BeK₄Sb₂ (#166) was studied in HSE06@PBE, where its calculated energy gap equals 1.7 eV.
ordered Mg₀.₅Zn₀.₅Se (#156) (+2% biaxial strain in (0001), no Poisson relaxation) was studied in MS2, where its calculated energy gap equals 2.0 eV.
Al₃CuPtRh (#99) was studied in PW91, where its calculated energy gap equals 0.0 eV.
In experiments on unstrained C (graphite, P63/mmc), the band gap is 0.0 eV (0 K). Within rev-vdW-DF2, graphite (C) (#194) ((0001)-plane biaxial strain: +1%) is found to have a calculated energy gap of 0.0 eV.
In the lab, unstrained BP (zinc blende, F-43m) shows a band gap of 2.0 eV. wurtzite BP (under uniaxial strain of +3% in the [0001] direction) was studied in PBEsol, where its calculated energy gap equals 0.8 eV.
Experiment gives unstrained SnS2 (P-3m1) a band gap of 2.17 eV. Within HSEsol, 2H-SnS₂ (+2% biaxial strain in (0001), no Poisson relaxation) is found to have a calculated energy gap of 1.9 eV.
Within HSE06@PBE, GeSiC2 (R3m) (-2.4% biaxial strain in the (11-20) plane) is found to have a calculated energy gap of 0.9 eV.
MgKCl₃ (#221) was studied in GW (G0W0@PBE), where its calculated energy gap equals 7.6 eV.